Computed values

Compound & Space group & Case & Method & Calculated E$_{gap}$ [eV] \\
\hline
K$_{3}$SeS$_{2}$ & Immm, No. 71 & start: HSE06 & GW (G0W0@HSE06) & 4.12 \\
PbKRbBr$_{4}$ & Imma, No. 74 & - & DFT-r2SCAN & 3.63 \\